DFT results

With transition-state theory on r2SCAN+rVV10, we obtain for MoOCl4 adsorbed on bare amorphous HfO2 (1.19 nm² cell) (remark: one patch of a glass that a learned potential made; the adsorbed molecule has a nearly broken bond) an activation energy of non-dissociative desorption at 250 °C (Arrhenius) of 2.82 eV, a log10 of the prefactor of molecular desorption in s⁻¹ at 250 °C of 17.7, a base-10 logarithm of the rate constant for desorption of the intact molecule in s⁻¹ at 150 °C of -16.0, a base-10 logarithm of the rate constant for desorption of the intact molecule in s⁻¹ at 250 °C of -9.5, a base-10 logarithm of the rate constant for desorption of the intact molecule in s⁻¹ at 350 °C of -5.2 and a base-10 logarithm of the rate constant for desorption of the intact molecule in s⁻¹ at 450 °C of -2.1.
Calculations on bis(cyclopentadienyl)ruthenium adsorbed on a full inhibitor layer of (dimethylamino)trimethylsilane (bound by SiMe3(NMe2) + H* → SiC3H9* + C2H7N; 2.8 per nm²), less one molecule per cell, on amorphous SiO2 with 4.1 OH per nm² (1.45 nm² cell) with transition-state theory on ωB97M-V//r2SCAN+rVV10 (remark: not checked against measurements; one patch of a glass that a learned potential made; the slab has a lower form; with estimated vibrations) yield an activation energy of non-dissociative desorption at 250 °C (Arrhenius) of 0.66 eV, a base-10 logarithm of the rate constant for desorption of the intact molecule in s⁻¹ at 150 °C of 8.4, a base-10 logarithm of the rate constant for desorption of the intact molecule in s⁻¹ at 250 °C of 9.9 and a base-10 logarithm of the rate constant for desorption of the intact molecule in s⁻¹ at 350 °C of 10.9.
Calculations on trimethylaluminium adsorbed on Mo(110) (clean surface) (slab cell with a surface area of 1.12 nm²) with transition-state theory on rev-vdW-DF2//r2SCAN+rVV10 (remark: this method missed its lab check on desorption; a lower, reacted state exists) yield an activation energy of non-dissociative desorption at 250 °C (Arrhenius) of 1.83 eV, a base-10 logarithm of the rate constant for desorption of the intact molecule in s⁻¹ at 150 °C of -2.3, a base-10 logarithm of the rate constant for desorption of the intact molecule in s⁻¹ at 250 °C of 1.9, a base-10 logarithm of the rate constant for desorption of the intact molecule in s⁻¹ at 350 °C of 4.8 and a base-10 logarithm of the rate constant for desorption of the intact molecule in s⁻¹ at 450 °C of 6.8.
With transition-state theory on rev-vdW-DF2//r2SCAN+rVV10, we obtain for butanethiol adsorbed on W(110) + (2×1)-O(3-fold hollow) at θ = 1/2 (slab cell with a surface area of 1.13 nm²) (remark: not checked against measurements) an activation energy of non-dissociative desorption at 250 °C (Arrhenius) of 1.13 eV, a base-10 logarithm of the rate constant for desorption of the intact molecule in s⁻¹ at 150 °C of 4.3, a base-10 logarithm of the rate constant for desorption of the intact molecule in s⁻¹ at 250 °C of 6.9, a base-10 logarithm of the rate constant for desorption of the intact molecule in s⁻¹ at 350 °C of 8.6 and a base-10 logarithm of the rate constant for desorption of the intact molecule in s⁻¹ at 450 °C of 9.9.
Calculations on H2O adsorbed on a full inhibitor layer of acetic acid (bound by AcOH + OH* → C2H3O2* + H2O; 3.4 per nm²) on amorphous WO3 with 4.1 OH per nm² (a model of tungsten's native oxide) (1.46 nm² cell) with transition-state theory on rev-vdW-DF2//r2SCAN+rVV10 (remark: r2SCAN+rVV10 missed its lab check on layers' densities and losses; one patch of a glass that a learned potential made) yield an activation energy of non-dissociative desorption at 250 °C (Arrhenius) of 0.71 eV, a base-10 logarithm of the rate constant for desorption of the intact molecule in s⁻¹ at 150 °C of 8.3, a base-10 logarithm of the rate constant for desorption of the intact molecule in s⁻¹ at 250 °C of 9.9, a base-10 logarithm of the rate constant for desorption of the intact molecule in s⁻¹ at 350 °C of 11.0 and a base-10 logarithm of the rate constant for desorption of the intact molecule in s⁻¹ at 450 °C of 11.8.
With transition-state theory on r2SCAN+rVV10, we obtain for tetrakis(dimethylamido)hafnium adsorbed on a full inhibitor layer of (dimethylamino)trimethylsilane (bound by SiMe3(NMe2) → SiC5H14N* + ½ H2; 1.9 per nm²), less one molecule per cell, on Ru(0001) (clean surface) (slab cell with a surface area of 1.57 nm²) (remark: not checked against measurements; with estimated vibrations) an activation energy of non-dissociative desorption at 250 °C (Arrhenius) of 2.31 eV, a log10 of the prefactor of molecular desorption in s⁻¹ at 250 °C of 23.6, a base-10 logarithm of the rate constant for desorption of the intact molecule in s⁻¹ at 150 °C of -3.9, a base-10 logarithm of the rate constant for desorption of the intact molecule in s⁻¹ at 250 °C of 1.4 and a base-10 logarithm of the rate constant for desorption of the intact molecule in s⁻¹ at 350 °C of 4.9.
Calculations on FC6H4NH2 adsorbed on amorphous Al2O3 with 7.2 OH per nm² (1.11 nm² cell) with transition-state theory on optB88-vdW//r2SCAN+rVV10 (remark: not checked against measurements; one patch of a glass that a learned potential made; the slab has a lower form) yield an activation energy of non-dissociative desorption at 250 °C (Arrhenius) of 1.38 eV, a base-10 logarithm of the rate constant for desorption of the intact molecule in s⁻¹ at 150 °C of 1.9, a base-10 logarithm of the rate constant for desorption of the intact molecule in s⁻¹ at 250 °C of 5.1, a base-10 logarithm of the rate constant for desorption of the intact molecule in s⁻¹ at 350 °C of 7.2 and a base-10 logarithm of the rate constant for desorption of the intact molecule in s⁻¹ at 450 °C of 8.7.
With transition-state theory on rev-vdW-DF2//r2SCAN+rVV10, we obtain for dichlorobis(cyclopentadienyl)hafnium adsorbed on Pt(111) (clean surface) (slab cell with a surface area of 1.07 nm²) (remark: this method missed its lab check on desorption; a lower, reacted state exists; its electronic state is in doubt) an activation energy of non-dissociative desorption at 250 °C (Arrhenius) of 1.11 eV, a base-10 logarithm of the rate constant for desorption of the intact molecule in s⁻¹ at 150 °C of 4.8, a base-10 logarithm of the rate constant for desorption of the intact molecule in s⁻¹ at 250 °C of 7.4, a base-10 logarithm of the rate constant for desorption of the intact molecule in s⁻¹ at 350 °C of 9.1 and a base-10 logarithm of the rate constant for desorption of the intact molecule in s⁻¹ at 450 °C of 10.3.
With transition-state theory on rev-vdW-DF2//r2SCAN+rVV10, we obtain for HfCl4 adsorbed on a full inhibitor layer of benzotriazole (bound by benzotriazole + NH2* → C6H4N3* + NH3; 3.4 per nm²), less one molecule per cell, on amorphous Si3N4 with 4.3 NH2 and 4.3 NH per nm² (1.16 nm² cell) (remark: not checked against measurements; one patch of a glass that a learned potential made; the slab has a lower form; with estimated vibrations) an activation energy of non-dissociative desorption at 250 °C (Arrhenius) of 1.07 eV, a base-10 logarithm of the rate constant for desorption of the intact molecule in s⁻¹ at 150 °C of 6.0, a base-10 logarithm of the rate constant for desorption of the intact molecule in s⁻¹ at 250 °C of 8.5 and a base-10 logarithm of the rate constant for desorption of the intact molecule in s⁻¹ at 350 °C of 10.1.
With transition-state theory on optB88-vdW//r2SCAN+rVV10, we obtain for tricarbonyl(2,3-dimethylbutadiene)ruthenium adsorbed on a full inhibitor layer of bis(dimethylamino)dimethylsilane (bound by SiMe2(NMe2)2 → SiC4H12N* + C2H6N*; 1.1 per nm²), less one molecule per cell, on clean TiN(100) surface (slab cell with a surface area of 1.78 nm²) (remark: not checked against measurements; with estimated vibrations) an activation energy of non-dissociative desorption at 250 °C (Arrhenius) of 1.51 eV, a base-10 logarithm of the rate constant for desorption of the intact molecule in s⁻¹ at 150 °C of 2.4, a base-10 logarithm of the rate constant for desorption of the intact molecule in s⁻¹ at 250 °C of 5.9 and a base-10 logarithm of the rate constant for desorption of the intact molecule in s⁻¹ at 350 °C of 8.2.
With transition-state theory on HSE06-D3(BJ)//r2SCAN+rVV10, we obtain for MoO2Cl2 adsorbed on a full inhibitor layer of bis(dimethylamino)dimethylsilane (bound by SiMe2(NMe2)2 + H* → SiC4H12N* + C2H7N; 3.1 per nm²) on amorphous Ta2O5 with 4.7×10¹⁴ OH/cm² (slab cell with a surface area of 1.27 nm²) (remark: not checked against measurements; one patch of a glass that a learned potential made; the slab has a lower form; with estimated vibrations) an activation energy of non-dissociative desorption at 400 °C (Arrhenius) of 0.89 eV, a base-10 logarithm of the rate constant for desorption of the intact molecule in s⁻¹ at 250 °C of 9.4, a base-10 logarithm of the rate constant for desorption of the intact molecule in s⁻¹ at 400 °C of 11.4 and a base-10 logarithm of the rate constant for desorption of the intact molecule in s⁻¹ at 550 °C of 12.6.